DFT results

compound	symmetry	case	theory	remark	result
Ga dangling bond (backed by three N) with added Cl near the interface of SiO2 on the polar faces of GaN	-	0.7 Å inside GaN from interface 1, SiO2/GaN on the (0001) Ga face	HSE06 hybrid DFT	one site in one model; the passivant also bonds to other atoms	net spin moment (charge state +1) 1 μB; length of the Cl atom's shortest bond, to Ga (charge state +1) 2.463 Å; intrinsic atomic orbital (IAO) charge of the Cl atom (charge state +1) 0.13 e; largest Hirshfeld spin of one atom, on Cl (charge state +1) 0.48 μB
CoSi	P2_13, cubic	N substituting for Si (N_{Si})	r2SCAN + defect scattering theory	not checked against measurements; only the initial slope, as a whole at.% may add far less	residual resistivity in the dilute limit 643 μΩ cm per at.%
free-standing Hf0.5Zr0.5O2 slab (parent phase: monoclinic P21/c, orientation: (-101), cation layers: 16)	-	Hf planes alternating with Zr planes, no capping or adsorbates	r2SCAN+rVV10	this method missed its lab check	change from the bulk in the spacing between cation layers 1 and 2 (counted from the surface, mean of both faces) -9.6 %; change from the bulk in the spacing between cation layers 2 and 3 (counted from the surface, mean of both faces) -1.7 %; change from the bulk in the spacing between cation layers 3 and 4 (counted from the surface, mean of both faces) 1.1 %; change from the bulk in the spacing between cation layers 4 and 5 (counted from the surface, mean of both faces) -0.8 %; change from the bulk in the spacing between cation layers 5 and 6 (counted from the surface, mean of both faces) -0.2 %; change from the bulk in the spacing between cation layers 6 and 7 (counted from the surface, mean of both faces) 0.1 %
Si	-	Zn interstitial migration, path: the lowest for long-range travel, charge +2	r2SCAN meta-GGA	this method missed its lab check	lowest principal value of the saddle's elastic dipole less the ground state's orientation average (positive if it expands the crystal) 1.1 eV; middle principal value of the saddle's elastic dipole less the ground state's orientation average (positive if it expands the crystal) 2.9 eV; highest principal value of the saddle's elastic dipole less the ground state's orientation average (positive if it expands the crystal) 2.9 eV
non-crystalline InGaZnO4	-	O atom (bonded to 1 In and 2 Ga at 1.82 to 2.18 Å), quenched, defect-free, sample ID 6	HSE06 on r2SCAN geometries	such values missed their lab check; a learned potential made the glass	quadrupole coupling C_Q of ¹⁷O 5.18 MHz
the aqueous cleavage of the Si-N bond of Si(NHSiH3)(OSiH3)(OH)-NHSiH3 (a cluster model of silicon oxynitride) by HF with H3O⁺	-	3 further explicit waters, etchant at 1 mol/L, its parts already together, associative path	r2SCAN-D4/SMD//B3LYP-D4	this method missed its lab check; ωB97M-V's Si-N barriers are far below those from measured etch rates	Gibbs energy barrier at 25 °C (largest rise from the reactants or any minimum reached first) 29.4 kJ/mol; log10 of the Eyring rate per bond in s⁻¹ (25 °C, 1 mol/L of preassociated etchant) 7.6
amorphous 10:1:1 indium-gallium-zinc oxide	-	Ga atom (with a share of the trapped electrons; neighbours O at 1.84, 1.88 and 1.91 Å; nearest metal In at 2.86 Å; 1.61 Å from the defect) at an O vacancy holding one H (charge -1; as H on metal; the missing O was bonded to 3 In; nearest metals Ga at 1.6 Å, In at 2.1 Å, In at 2.1 Å, In at 2.2 Å and In at 3.9 Å)	HSE06 ΔSCF on r2SCAN geometries	not checked against measurements; a learned potential made the glass; it may ionize in a larger cell; metals trap two of the electrons, and in HSE06 such forms are almost never as stable as charge +1; without the cell's charged background, about 0.2 eV higher per unit of positive charge	core-level Ga 2p binding-energy shift (relative to its element's mean in the defect-free film) -0.39 eV
Ruddlesden-Popper Sr4Ti3O10 with 1 Sn for Ti in 2 formula units	-	stress-free, space group C2/m	DFT-LDA	not checked against measurements	calculated band gap 1.94 eV